First-principles data

[DD-PBE0 on r2SCAN geometries] atomic Co incorporated interstitially in a-C:H ([H] = 36 at.%), EF at midgap (remark: not checked against measurements; the glass is a bond-switching model; charge or spin leaves the guest in some cells): stable charge state q = 0.00 e